amorphous In-Zn oxide (In:Zn = 1:1), O atom (bonded to 1 In and 2 Zn; 3.41 Å from the defect) at an O vacancy with one H 2.0 Å away (charge -1; as H on metal; the missing O was bonded to 1 In and 3 Zn; the metals nearest to the vacant site are In at 1.6 Å, Zn at 1.9 Å, Zn at 2.1 Å, Zn at 2.6 Å and Zn at 3.3 Å) by HSE06 on r2SCAN geometries (remark: such values missed their lab check; a learned potential made the glass; it may ionize in a larger cell; metals trap two of the electrons, and in HSE06 such forms are almost never as stable as charge +1) → quadrupole coupling C_Q of ¹⁷O 2.57 MHz
amorphous In-Zn mixed oxide with a molar In-to-Zn ratio of 2:1, O atom (bonded to 3 In and 1 Zn at 1.95 to 2.28 Å), defect-free, quenched sample 3 by r2SCAN with semicore states (remark: such values missed their lab check; a learned potential made the glass) → quadrupole coupling C_Q of ¹⁷O -1.13 MHz
amorphous Ga-Zn oxide (Ga:Zn = 1:1), O atom (bonded to 2 Ga and 1 Zn; 3.02 Å from the defect) at interstitial H (charge -1; as a hydroxyl; nearest metals Zn at 2.4 Å, Ga at 2.5 Å, Ga at 2.6 Å, Zn at 2.6 Å and Ga at 2.9 Å) by LAK on r2SCAN geometries (remark: such values missed their lab check; a learned potential made the glass; metals trap two of the electrons) → quadrupole coupling C_Q of ¹⁷O 4.31 MHz
amorphous In-Ga-Zn-O (In:Ga:Zn = 3:2:1), O atom (bonded to 3 In and 1 Zn at 1.95 to 2.54 Å), defect-free, quenched sample 3 by r2SCAN with semicore states (remark: such values missed their lab check; a learned potential made the glass) → quadrupole coupling C_Q of ¹⁷O 1.68 MHz
a-InGaZnO4 cooled at a rate of 270 × 10¹² K/s, O atom (bonded to 3 In; 3.01 Å from the defect) at an O vacancy with one H 2.3 Å away (charge -1; as H on metal; the missing O was bonded to 2 In and 2 Zn; the metals nearest to the vacant site are Zn at 1.6 Å, In at 1.8 Å, Zn at 1.9 Å, In at 2.3 Å and Ga at 3.4 Å) by HSE06 on r2SCAN geometries (remark: such values missed their lab check; a learned potential made the glass; it may ionize in a larger cell; metals trap two of the electrons, and in HSE06 such forms are almost never as stable as charge +1) → quadrupole coupling C_Q of ¹⁷O 6.61 MHz
amorphous In-Ga-Zn oxide (In:Ga:Zn = 10:1:1), O atom (bonded to 3 In and 1 Zn; 2.75 Å from the defect) at interstitial H (charge -1; as H on metal; nearest metals Zn at 1.9 Å, Ga at 2.0 Å, In at 2.1 Å, In at 3.1 Å and In at 3.1 Å) by HSE06 on r2SCAN geometries (remark: such values missed their lab check; a learned potential made the glass; usually not the lowest form at this charge) → quadrupole coupling C_Q of ¹⁷O 4.03 MHz
amorphous In-Ga-Zn-O (In:Ga:Zn = 5:1:6), O atom (bonded to 1 In, 1 Ga and 1 Zn; 3.04 Å from the defect) at interstitial H (charge +1; as a hydroxyl; nearest metals Zn at 2.4 Å, Ga at 2.6 Å, Zn at 2.6 Å, Zn at 2.7 Å and In at 2.8 Å) by LAK on r2SCAN geometries (remark: such values missed their lab check; a learned potential made the glass) → quadrupole coupling C_Q of ¹⁷O 4.60 MHz
amorphous In-Ga mixed oxide with a molar In-to-Ga ratio of 1:2, O atom (bonded to 2 In and 2 Ga; to 2 In and 1 Ga without the defect; 2.48 Å from the defect) at an O vacancy holding one H (charge -1; as H on metal; the missing O was bonded to 3 Ga; nearest metals Ga at 1.9 Å, Ga at 2.1 Å, Ga at 2.4 Å, Ga at 2.7 Å and Ga at 3.4 Å) by HSE06 on r2SCAN geometries (remark: such values missed their lab check; a learned potential made the glass; it may ionize in a larger cell; metals trap two of the electrons, and in HSE06 such forms are almost never as stable as charge +1) → quadrupole coupling C_Q of ¹⁷O -4.09 MHz
amorphous In-Ga-Zn oxide (In:Ga:Zn = 1:3:2), O atom (bonded to 1 Ga and 2 Zn; 2.60 Å from the defect) at interstitial H (charge -1; as a hydroxyl; nearest metals Ga at 2.4 Å, Ga at 2.7 Å, Ga at 2.7 Å, Zn at 2.7 Å and Zn at 2.7 Å) by HSE06 on r2SCAN geometries (remark: such values missed their lab check; a learned potential made the glass; metals trap two of the electrons, and in HSE06 such forms are almost never as stable as charge +1; includes a lasting rearrangement of the glass) → quadrupole coupling C_Q of ¹⁷O 5.06 MHz
amorphous In-Ga mixed oxide with a molar In-to-Ga ratio of 2:1, O atom (bonded to 2 In and 1 Ga; 2.02 Å from the defect) at interstitial H (charge -1; as a hydroxyl; nearest metals In at 2.8 Å, In at 2.9 Å, Ga at 2.9 Å, In at 3.0 Å and In at 3.1 Å) by HSE06 on r2SCAN geometries (remark: such values missed their lab check; a learned potential made the glass; metals trap two of the electrons, and in HSE06 such forms are almost never as stable as charge +1; includes a lasting rearrangement of the glass) → quadrupole coupling C_Q of ¹⁷O 4.27 MHz
amorphous Ga-Zn mixed oxide with a molar Ga-to-Zn ratio of 2:1, O atom (neighbours Ga at 1.85 Å (which has 4 O), Zn at 1.91 Å (5 O), Zn at 1.96 Å (4 O); 2.95 Å from the defect) at interstitial H (charge -1; as H on metal; nearest metals Ga at 1.7 Å, Zn at 1.8 Å, Ga at 2.2 Å, Zn at 3.0 Å and Ga at 3.1 Å) by LAK on r2SCAN geometries (remark: such values missed their lab check; a learned potential made the glass; usually not the lowest form at this charge) → quadrupole coupling C_Q of ¹⁷O 4.14 MHz, field-gradient asymmetry η 0.70
amorphous In-Ga-Zn oxide (In:Ga:Zn = 2:1:3), O atom (bonded to 2 In and 2 Zn at 1.92 to 2.28 Å), defect-free, quenched sample 3 by LAK on r2SCAN geometries (remark: such values missed their lab check; a learned potential made the glass) → quadrupole coupling C_Q of ¹⁷O 1.65 MHz